When an O atom (bonded to 2 Ga and 1 Zn; 3.85 Å from the defect) at interstitial H (charge +1; as a hydroxyl; nearest metals Ga at 2.3 Å, Zn at 2.4 Å, Zn at 2.8 Å, Ga at 3.0 Å and Ga at 3.3 Å) in amorphous Ga-Zn mixed oxide with a molar Ga-to-Zn ratio of 5:1 is calculated with LAK on r2SCAN geometries (remark: such values missed their lab check; a learned potential made the glass), the electric quadrupole coupling constant C_Q of the O-17 nucleus is 6.29 MHz.

When an O atom (bonded to 3 In and 1 Zn; 2.73 Å from the defect) at an O vacancy with one H 6.0 Å away (charge -1; as H on metal; the missing O was bonded to 1 In and 2 Ga; the metals nearest to the vacant site are In at 2.0 Å, Zn at 2.3 Å, Ga at 2.5 Å, Ga at 3.0 Å and In at 3.1 Å) in non-crystalline In–Ga–Zn oxide with [In]:[Ga]:[Zn] = 2:3:1 is calculated with LAK on r2SCAN geometries (remark: such values missed their lab check; a learned potential made the glass; it may ionize in a larger cell; metals trap two of the electrons, and in HSE06 such forms are almost never as stable as charge +1), the electric quadrupole coupling constant C_Q of the O-17 nucleus is -1.94 MHz.

When an O atom (bonded to 2 In and 2 Zn; 3.00 Å from the defect) at interstitial H (charge -1; as a hydroxyl; nearest metals Zn at 2.4 Å, Zn at 2.4 Å, Zn at 2.6 Å, Zn at 2.8 Å and In at 2.9 Å) in amorphous In-Zn mixed oxide with a molar In-to-Zn ratio of 1:5 is calculated with HSE06 on r2SCAN geometries (remark: such values missed their lab check; a learned potential made the glass; it may ionize in a larger cell; metals trap two of the electrons, and in HSE06 such forms are almost never as stable as charge +1), the electric quadrupole coupling constant C_Q of the O-17 nucleus is 3.01 MHz.

We ran r²SCAN on an O atom (bonded to 1 In and 2 Ga; 2.99 Å from the defect) at an O vacancy (charge 0; the missing O was bonded to 1 In and 2 Ga; nearest metals Ga at 1.3 Å, Ga at 1.8 Å, In at 2.4 Å, Ga at 3.3 Å and Ga at 3.6 Å) in amorphous In-Ga mixed oxide with a molar In-to-Ga ratio of 1:5 (remark: such values missed their lab check; a learned potential made the glass) and found that its electric quadrupole coupling constant C_Q of the O-17 nucleus is 3.54 MHz and its electric field gradient asymmetry parameter is 0.71.